Task: estimate the r2SCAN meta-GGA result for Ga5Pd3Sr2 in Ibam.
Answer: Drude plasma frequency 3.35 eV, Fermi velocity vF (rms) 4.77 ×10⁵ m/s, λ × ρ0 22.4 ×10⁻¹⁶ Ω m², smallest intraband plasma frequency 2.77 eV, highest plasma frequency ωp in any direction 3.99 eV and best-axis ρλ 16.3 ×10⁻¹⁶ Ω m²

Task: estimate the r2SCAN meta-GGA result for Al2Au2Ca in I4/mmm.
Answer: volume per atom 20.2 Å^3/atom

Q: What does r2SCAN+rVV10 give for C9H12N2O4 in P21?
A: The energy separation ΔE to the next valence band is 0.00 eV.

Q: What does r2SCAN+rVV10 give for ZrK7P4 in Pmn21?
A: The volume per atom is 30.8 Å^3/atom.

Q: What does r2SCAN meta-GGA give for Pb3Gd in Pm-3m?
A: The Fermi-level DOS including spin-orbit effects is 0.73 per eV per atom.

Q: What does r2SCAN meta-GGA give for YLa3 in P-6m2?
A: The net magnetic moment μ is 0.00 μB per atom.

Q: What does r2SCAN+rVV10 give for PtTa2Se2S4 in C2/m?
A: The second-order elastic constant C46 is -5.5 GPa.

Task: estimate the r2SCAN+rVV10 result for C2H6N8O3Pb in P21/c.
Answer: Pb 6s electron count per atom (filled states) 1.9, DOS-weighted average of E − E_VBM over occupied Pb 6s states -4.78 eV, Pb 6p electron count per atom (filled states) 1.0, DOS-weighted average of E − E_VBM over occupied Pb 6p states -3.10 eV, C 2p electron count per atom (filled states) 2.4 and DOS-weighted average of E − E_VBM over occupied C 2p states -6.01 eV

Q: What does r2SCAN meta-GGA give for SnRh2La2 in C2/c?
A: The ρλ product along the least favorable axis is 27.9 ×10⁻¹⁶ Ω m².

Q: What does r2SCAN+U+rVV10 give for MnCa5Br12 in C2/m?
A: The Mn 3d electron count per atom (filled states) is 5.2, the DOS-weighted average of E − E_VBM over occupied Mn 3d states is -2.97 eV, the Br 4p electron count per atom (filled states) is 5.7 and the DOS-weighted average of E − E_VBM over occupied Br 4p states is -1.58 eV.

Q: What does r2SCAN meta-GGA give for NdLiGe2 in Pnma?
A: The Re(ε) at 633 nm is 9.9 and the imaginary permittivity ε″ at 633 nm is 16.

Task: estimate the r2SCAN meta-GGA result for Mn2Na2S3 in C2/c.
Answer: volume per atom 21.1 Å^3/atom

Q: What does r2SCAN meta-GGA give for Pd9TiY2 in P4/mmm?
A: The ρλ product along the least favorable axis is 21.9 ×10⁻¹⁶ Ω m².

Task: estimate the r2SCAN meta-GGA result for InRhDy4 in F-43m.
Answer: Re(ε) at 633 nm 3.5 and imaginary permittivity ε″ at 633 nm 15

Q: What does r2SCAN+U+rVV10 give for Fe2AcCl8 in P-1?
A: The ΔHf is -1.68 eV atom⁻¹.

Q: What does r2SCAN+rVV10 give for GaNaRb2Sb2 in Ibam?
A: The bulk modulus K is 20 GPa.